Simulation summary

TeOSe [P21/m] | HSE06+D3 | lattice constant a 4.420 Å | lattice constant b 3.656 Å | lattice constant c 8.018 Å | density 5.753 g/cm³ | mean distance to the nearest neighbour 2.141 Å | mean distance from Se to its 2 nearest neighbours 2.608 Å
hexagonal Co3 Ga2 Y1 [P6/mmm], Ti substitutional on Y (TiY) (6-fold site), 1 in every 6 substituted | r2SCAN meta-GGA (remark: doubtful) | lattice constant a 8.704 Å | lattice constant c 4.028 Å | mean distance from the doped site to its 6 nearest neighbours 2.612 Å | change in volume per atom -1.001 %